Q: What does DFT-LDA give for IrAl3 [No. 63] (remark: doubtful: it includes the strain energy of another functional's geometry)?
A: The formation energy per atom is -0.63 eV per atom.